Calculated properties

the reaction IrO(MeCp)* → Ir(MeCp)* + O* on Ir(100) was studied in rev-vdW-DF2 (remark: this method puts whole depositions too far uphill; an adsorbate's ring lies on the surface, and has nearly left its metal), where its reaction energy at infinite separation of the adsorbed species equals -0.34 eV.